crystal, space group, system, theory, remark, result
amorphous Ga-Zn mixed oxide with a molar Ga-to-Zn ratio of 1:1, -, "Zn atom (bonded to 4 O; 2.37 Å from the defect) at interstitial H (charge +1; as a hydroxyl; nearest metals Zn at 2.4 Å, Zn at 2.4 Å, Zn at 2.4 Å, Zn at 2.7 Å and Ga at 2.7 Å)", DFT-r2SCAN, such values missed their lab check; a learned potential made the glass, ⁶⁷Zn NQCC (C_Q) -28.4 MHz; asymmetry ηQ of the quadrupole coupling tensor 0.88
gas-phase ligand exchange between SiH3N(CH3)2 and Ga(CH3)3 to give SiH2(CH3)(N(CH3)2) and GaH(CH3)2, -, -, PBE0-D3(BJ)//ωB97X-D3(BJ), not checked against measurements, ΔH‡(298 K) relative to separated reactants on the singlet surface 61.9 kJ mol⁻¹
an extra C atom in amorphous Ti42C17N41, -, "mean over cells, without zero-point energy", PBEsol on rescaled r²SCAN geometries, "not checked against measurements; an unconverged hop may be higher; the glass itself settled at a saddle, which makes this unsure; one hop may have a higher saddle; exchange with the host's own atoms wasn't searched, and may be easier; for H in metallic glasses such barriers are mostly above the measured ones; a learned potential made the glass", "activation energy of permeation per atom, from diamond 3.18 eV"
N-site CH2 substitutional in a freestanding hexagonal BN sheet, -, -, dielectric-dependent range-separated hybrid r²SCAN, the same atoms are lower as another defect; the conduction band edge is a weakly bound state; such values missed their lab check, E_CBM - E(+1/0) 3.94 eV; E_CBM - E(0/−1) 3.83 eV
amorphous Ga-Zn mixed oxide with a molar Ga-to-Zn ratio of 1:5, -, "Zn atom (bonded to 4 O at 1.93 to 2.00 Å), non-defective cell, melt-quench realization 7", HSE06 on r²SCAN geometries, such values missed their lab check; a learned potential made the glass, ⁶⁷Zn NQCC (C_Q) 21.5 MHz
clean Co(0001), -, "Si atom (bonded to 3 H and N, and to 2 Co of the surface) of intact adsorbed trisilylamine, adsorbed at an areal density of 1.19/nm²", RPBE ΔSCF on r²SCAN+rVV10 geometries, "its lab check passed, but had no case like this; at best metastable, as a reacted form is lower", Si 2p3/2 core-level binding energy relative to EF (calibrated against one experimental peak) 100.44 eV
HfSi2, "Cmcm, no. 63", "freestanding 0.97-nm-thick (010)-oriented thin film, 6-atomic-layer slab, Si-terminated on both sides, unrelaxed spacing of 2.10 Å to the subsurface Hf layer", DFT-r2SCAN, -, "relaxed d_1,2 (top layer = 1) 2.189 Å; relaxed d_2,3 (top layer = 1) 0.692 Å; relaxed d_3,4 (top layer = 1) 1.604 Å"
Ni2Si, Pnma, "P on Si's site near Si on Ni's site, replacing one 4c Ni atom whose nearest neighbor is Si at 2.29 Å", DFT-r2SCAN, not checked against measurements, "formation energy relative to that of P on Ni's site, at the 4c Ni site whose nearest neighbor is Si at 2.29 Å -0.44 eV"
HfZrO4, "Pc, no. 7", "Sb on the Hf site (Sb(Hf)), polar orthorhombic phase, Hf and Zr in alternate (001) planes, charge 0, spin 1/2, about C1 symmetry, nucleus: Sb with 6 O at 2.02 to 2.33 Å, part of the defect and with the most spin", DFT-HSE06, this charge is never the stable one; the isotropic part lacks core polarization, isotropic ¹²¹Sb hyperfine coupling constant 16012 MHz; anisotropic HFCC A_dip(¹²¹Sb) (with A∥ = A_iso + 2A_dip) 85.9 MHz
ZrSi2, Cmcm, "Al migration by the interstitial mechanism, axes c < a < b", RPBE on r²SCAN geometries, not checked against measurements, Em in the (010) plane 1.35 eV; upper bound on the 3D migration barrier 3.25 eV; dissolution energy of Al at the rate-limiting saddle point (reference: bulk aluminum) 3.82 eV
the reaction HCOOH* → CHOH* + O* on Ir(111) precovered with 3.1 acac per nm², -, "1.61 nm² cell, acac: acetylacetonate", harmonic transition-state theory on RPBE//rev-vdW-DF2, "the layer has a lower arrangement that the search missed; counts from the reactant's rearranged layer; the top may be too high, as its layer is in a higher form than the reactant's; the search may have missed a lower arrangement of the layer", "log10(reaction probability per collision from the gas) at 300 °C, site blocking by the layer ignored -29.7"
Os2Al3, I4/mmm, "free-standing 2.2 nm thick (110) film, 10 atomic layers, 300 K, current along [1-10]", PBEsol + non-self-consistent spin-orbit coupling on rescaled r²SCAN geometries, not checked against measurements, ballistic conductance per unit width 13.1 G₀/nm; specific ballistic conductance Gb/A 0.464 ×10¹⁵ S/m²; area-normalized ballistic conductance relative to bulk 0.837; conductivity relative to bulk at the same constant relaxation time 0.470
gas-phase dissociation Zr(tBu)(OMe)3 → Zr(tBu)(OMe)2 + OCH3, -, -, r²SCAN-D4//ωB97X-D3(BJ), not checked against measurements, "bond strength (BDE, 0 K) 4.79 eV"
a free-standing (010) film of 6 cation layers cut from polar orthorhombic (Pca21) ZrO2, -, "polar axis c, with 1 H2O taken up on each face per 27 Å² cell", r²SCAN+rVV10, this method missed its lab check; the bare film is only metastable, "average adsorption energy E_ads per H2O molecule, referenced to the clean slab (negative if favourable) -1.935 eV"
solid Re(C13H19)(CO)2 (C13H19 has SMILES C=CCCc1c(C)c(C)c(C)[c-]1C), -, P21/c molecular crystal with 4 formula units in the primitive unit cell, PBE0-D4//rev-vdW-DF2, the same calculation in rev-vdW-DF2 missed its lab check on differences between like compounds, vibrationless sublimation energy Δ_subE at 0 K 105.0 kJ mol⁻¹; heat of sublimation at 298 K (approximated as static energy − 2RT) 100.1 kJ mol⁻¹; static sublimation energy (D4 dispersion term only) 109.4 kJ mol⁻¹
amorphous GeS2 network, -, "one Ne atom, guest in the most stable position of one cell, its centre 3.33 Å from the nearest atom of the empty glass, nearest guest–host pair Ne–S at 3.34 Å", r²SCAN+rVV10, not checked against measurements; a learned potential made the glass, "binding energy of the dissolved species in the host (free gas as zero, negative if bound) -0.12 eV; ΔZPE of dissolution 0.01 eV"
"hydrogen interstitial defect in a-In-Sn-O, In/Sn = 9/1", -, mean over O sites whose first shell is 2 In + 1 Sn, DFT-r2SCAN, a learned potential made the glass; not checked against measurements, ΔE_site relative to the average oxygen site (charge +1) -0.10 eV
the gas-phase ligand exchange NbI5 + BCl3 → NbClI4 + BCl2I, -, -, PBE0-D3(BJ)//ωB97X-D3(BJ), not checked against measurements, enthalpy of the singlet transition state for step 2 of 2 relative to the separated reactants at 298 K 17.5 kJ mol⁻¹
Ru diffusion along the coincidence interface of Ir(111) with Ti-terminated TiN(111), -, "matched at 16:13 surface cells, rotated by 13.9°, TiN strained by 0.8% and 0.8%", DFT-r2SCAN, this method missed its lab check; an idealized interface, energy difference between substitutional Ru and the most stable state of Ru there 0.00 eV
gaseous Mo(acac)3⁻, -, "triplet, anion of: tris(acetylacetonato)molybdenum", B2GP-PLYP-D3(BJ)//ωB97X-D3(BJ), -, ΔEel(triplet → quintet) 0.39 eV
the reaction MoO2Cl2* → MoOCl2* + O* on Mo(321) precovered with 5.4 Al per nm², -, 1.11 nm² cell, rev-vdW-DF2, this method missed its lab check on clean surfaces' barriers; it may split as it lands, reaction barrier measured from the adsorbed reactant 0.43 eV
hydroxylated (101) face of α-cristobalite SiO2 with 4.9 OH nm⁻² present as single silanols, -, "band of the Si-O stretch of OH bonded to Hf and Si (one mode per cell) at the reacting site after the step Hf-O-H* + TiCl4 → Hf-O-TiCl3* + HCl (earlier: HfCl4 binds at O-H and loses Cl as HCl, then H2O replaces the grafted group's Cl with OH, releasing HCl (three times)), 1.6 nm² surface cell", DFT-PBEsol, "not checked against measurements; the product may have lower forms; less sure, as it couples to atoms that were held; rough, from few k-points", IR intensity per cell summed over both in-plane directions 190 km/mol
amorphous InGaZnO4 with a surface OH concentration of 6.9 per nm², -, "reaction O-MoF5* + H2O → O-MoF4(OH)* + HF (co-reactant's ligand exchange; following O-H* + MoF6 → O-MoF5* + HF; the grafted Mo is bonded to one O and one OH of the surface), 1.16 nm² supercell", transition-state theory on RPBE//r²SCAN+rVV10, r2SCAN+rVV10 missed its lab check on barriers; a higher saddle may lie on the way; one patch of a glass that a learned potential made; the products lie above the transition state; the saddle may be that of another motion, "lg(r/s⁻¹) per free surface site, gas → TS, 1 Torr, 200 °C 5.0; lg(r/s⁻¹) per free surface site, gas → TS, 1 Torr, 300 °C 4.6; lg(r/s⁻¹) per free surface site, gas → TS, 1 Torr, 400 °C 4.3"
a shorted capacitor of polar (Pca21) ZrO2 (001) between W(110) electrodes, -, "8 cation planes thick, bcc W strained to fit the film, abrupt single-domain model, polarization counted from cubic fluorite, with 1/2 O removed and 1/2 F added for each outermost cation at its top interface, at the top electrode", LDA on r²SCAN+rVV10 geometries, the same calculation in r2SCAN+rVV10 missed its lab check; includes any change in the interface's bonding, n-type Schottky barrier for P away from the electrode relative to P toward it -0.12 eV
vapor-phase ligand metathesis of Ti(CH3)Cl3 with SiH(CH3)3 giving TiH(CH3)Cl2 and SiCl(CH3)3, -, -, r²SCAN-D4//ωB97X-D3(BJ), not checked against measurements, ΔH‡(298 K) relative to separated reactants on the singlet surface 96.3 kJ mol⁻¹
O-decorated •Si≡Si_3 center in the near-interface region of a HfSiO4/Si(001) stack, -, "d = 0.6 Å into Si, interface 2: lower Si(001)/HfSiO4", DFT-HSE06, one site in one model; a metastable level; a lower structure may be missing; the passivant also bonds to other atoms; the defect moves or rebonds away from this site; its rebonding leaves an atom further out short of a bond; this method missed its lab check, "trap energy ET − EV for the +1/0 transition, referenced to the Si valence band 0.34 eV"
additional molybdenum atom in the amorphous Al2O3 matrix, -, "ensemble mean over amorphous models, lowest-energy site in each", r²SCAN+rVV10 on r²SCAN geometries, not checked against measurements; a learned potential made the glass, E(+2/0) - E_VBM 3.22 eV
one adsorbed Ta atom on an Rh(111) substrate, -, unreacted with the surface, RPBE, the same calculation in r2SCAN+rVV10 missed its lab check, "adatom adsorption energy vs. free atom, sign chosen so that positive means bound 7.26 eV"
a-In–Ga–Zn–O with cation ratio In:Ga:Zn = 5:1:3, -, "O atom (bonded to 2 In and 1 Zn; 3.96 Å from the defect) at an O vacancy holding two H (charge 0; as two H on metals; the missing O was bonded to 2 In and 2 Zn; nearest metals In at 2.1 Å, Zn at 2.3 Å, In at 2.4 Å, Zn at 2.6 Å and Zn at 3.7 Å)", HSE06 on r²SCAN geometries, such values missed their lab check; a learned potential made the glass, ¹⁷O quadrupole coupling C_Q (eQV_zz/h) 5.42 MHz
Si3H8* decomposition to SiH3SiHSiH3* + H* over Co/Si-terminated CoSi(100) with 13.7 atoms/nm² of predeposited silicon, -, supercell area of 1.17 nm², rev-vdW-DF2, -, stretched Si-H bond length in the TS geometry (bond breaking) 1.69 Å; magnitude of the imaginary frequency at the transition state in the rigid-slab approximation 263 cm^-1; net adsorbate charge at the transition state from Bader analysis -0.27 e; ZPVE correction to the forward barrier height -0.08 eV
amorphous In-Ga mixed oxide with a molar In-to-Ga ratio of 2:1, -, "In atom (bonded to 6 O; 3.96 Å from the defect) at an O vacancy holding one H (charge -1; as H on metal; the missing O was bonded to 2 In and 1 Ga; nearest metals In at 1.6 Å, Ga at 1.8 Å, In at 2.2 Å, In at 3.5 Å and In at 3.5 Å)", HSE06 on r²SCAN geometries, "such values missed their lab check, which had only other elements; a learned potential made the glass; it may ionize in a larger cell; metals trap two of the electrons, and in HSE06 such forms are almost never as stable as charge +1; the sign means little, as η is near 1", C_Q (e²qQ/h) of ¹¹⁵In 64 MHz
SiO2 model cluster Si(OH)2F-OSiH3 at the third transition state of its silicon–oxygen bond cleavage by H3PO4 in aqueous medium, -, "1 further explicit water, etchant at 1 mol/L, associative path; at this point: Si-O breaks", B3LYP-D4/C-PCM, -, d(Si–O) for the bond to the leaving group 2.258 Å; imaginary frequency (absolute value) 122 cm^-1